InSb (F-43m) with S on 1.56% of the Sb sites (2.3×10²⁰ cm⁻³), periodic array of neutral dopants, at the undoped r2SCAN+rVV10 lattice, no spin-orbit coupling | LAK on r²SCAN geometries (remark: not checked against measurements; the band is ill-defined at some k-points) | band velocity relative to the undoped band's (corrected for the array's band folding, at the Fermi surface) 0.99 | spectral weight kept by the unfolded band (at the Fermi surface) 93 % | share of the band on S (at the Fermi surface) 1.2 % | share of the band on the replaced atom before doping (at the Fermi surface) 0.8 %